When a single Pd adatom at a B step (with a triangular microfacet) of Hf(0001) is calculated with transition-state theory on r2SCAN+rVV10 with PBEsol's prefactor (remark: this method missed its lab check on barriers; the slab's magnetism may be an artefact; the prefactor is assumed, and may be tenfold off), the rate per path of descending the step by exchange (25 °C) is 0.26 s⁻¹, the rate per path of descending the step by exchange (100 °C) is 100 s⁻¹, the rate per path of descending the step by exchange (250 °C) is 95000 s⁻¹ and the rate per path of descending the step by exchange (400 °C) is 4.2e+06 s⁻¹.

We ran transition-state theory on r2SCAN+rVV10 on a single Rh adatom at an A step (with a square microfacet) of Re(0001) (remark: this method missed its lab check on barriers; the prefactor is assumed, and may be tenfold off) and found that its rate per path of descending the step by exchange (25 °C) is 0.20 s⁻¹, its rate per path of descending the step by exchange (100 °C) is 90 s⁻¹, its rate per path of descending the step by exchange (250 °C) is 96000 s⁻¹ and its rate per path of descending the step by exchange (400 °C) is 4.6e+06 s⁻¹.

We ran transition-state theory on RPBE with r2SCAN+rVV10's prefactor on a single Ag atom adsorbed at an A-type, square-microfaceted step of Au(111) (remark: the same calculation in r2SCAN+rVV10 missed its lab check on barriers; the prefactor is assumed, and may be tenfold off) and found that its rate per path of descending the step by exchange (25 °C) is 5.2e+07 s⁻¹, its rate per path of descending the step by exchange (100 °C) is 4e+08 s⁻¹, its rate per path of descending the step by exchange (250 °C) is 4e+09 s⁻¹ and its rate per path of descending the step by exchange (400 °C) is 1.4e+10 s⁻¹.

We ran transition-state theory on r2SCAN+rVV10 with RPBE's prefactor on a single Zr adatom at a close-packed step of fcc Co(100) (remark: this method missed its lab check on barriers; the prefactor is assumed, and may be tenfold off) and found that its rate per path of descending the step by exchange (25 °C) is 15000 s⁻¹, its rate per path of descending the step by exchange (100 °C) is 600000 s⁻¹, its rate per path of descending the step by exchange (250 °C) is 4.1e+07 s⁻¹ and its rate per path of descending the step by exchange (400 °C) is 4.3e+08 s⁻¹.

When one adsorbed platinum atom at a step with a triangular microfacet (B type) on the (111) surface of silver is calculated with transition-state theory on r2SCAN+rVV10 (remark: this method missed its lab check on barriers; the adatom is metastable, as it's lower once it enters or rearranges the surface; the prefactor is assumed, and may be tenfold off; only a scale, as the barrier is under 3 kT), the rate per path of descending the step by exchange (25 °C) is 1.2e+12 s⁻¹, the rate per path of descending the step by exchange (100 °C) is 1.2e+12 s⁻¹, the rate per path of descending the step by exchange (250 °C) is 1.2e+12 s⁻¹ and the rate per path of descending the step by exchange (400 °C) is 1.2e+12 s⁻¹.

When one adsorbed iron atom at a step with a triangular microfacet (B type) on the (111) surface of rhodium is calculated with transition-state theory on r2SCAN+rVV10 with PBEsol's prefactor (remark: this method missed its lab check on barriers; the slab's magnetism may be an artefact; the prefactor is assumed, and may be tenfold off), the rate per path of descending the step by exchange (25 °C) is 1.7e+06 s⁻¹, the rate per path of descending the step by exchange (100 °C) is 3.1e+07 s⁻¹, the rate per path of descending the step by exchange (250 °C) is 8.1e+08 s⁻¹ and the rate per path of descending the step by exchange (400 °C) is 4.9e+09 s⁻¹.

When a Nb monomer at a close-packed step on Cu(100) is calculated with transition-state theory on r2SCAN+rVV10 (remark: this method missed its lab check on barriers; the adatom is metastable, as it's lower once it enters or rearranges the surface; functionals disagree on its spin; the prefactor is assumed, and may be tenfold off), the rate per path of descending the step by exchange (25 °C) is 1.2e+06 s⁻¹, the rate per path of descending the step by exchange (100 °C) is 2.3e+07 s⁻¹, the rate per path of descending the step by exchange (250 °C) is 6.6e+08 s⁻¹ and the rate per path of descending the step by exchange (400 °C) is 4.3e+09 s⁻¹.

When a single Ir adatom at an A step (with a square microfacet), with Ru in every second site of its edge, of Ir(111) is calculated with transition-state theory on PBEsol (remark: the same calculation in r2SCAN+rVV10 missed its lab check on barriers; the added element's arrangement is assumed; the prefactor is assumed, and may be tenfold off), the rate per path of descending the step by exchange (25 °C) is 5.3e+06 s⁻¹, the rate per path of descending the step by exchange (100 °C) is 7.6e+07 s⁻¹ and the rate per path of descending the step by exchange (250 °C) is 1.6e+09 s⁻¹.

When a single Ni atom adsorbed at an A-type, square-microfaceted step of Pt(111) is calculated with transition-state theory on RPBE with PBEsol's prefactor (remark: the same calculation in r2SCAN+rVV10 missed its lab check on barriers; the prefactor is assumed, and may be tenfold off), the rate per path of descending the step by exchange (25 °C) is 1e+06 s⁻¹, the rate per path of descending the step by exchange (100 °C) is 2.1e+07 s⁻¹, the rate per path of descending the step by exchange (250 °C) is 6.2e+08 s⁻¹ and the rate per path of descending the step by exchange (400 °C) is 4.1e+09 s⁻¹.